Task: estimate the PBEsol result for amorphous solid Ni$_{48}$Al$_{12}$C$_{40}$ (melt-quenched) (remark: some light atoms bonded to each other; not fully relaxed; a learned potential made the glass).
Answer: typical distance from Al to the nearest Al 3.04 Å, typical distance from Al to the nearest C 2.15 Å, typical distance from Al to the nearest Ni 2.39 Å, typical distance from C to the nearest C 1.38 Å, typical distance from C to the nearest Ni 1.90 Å and typical distance from Ni to the nearest Ni 2.43 Å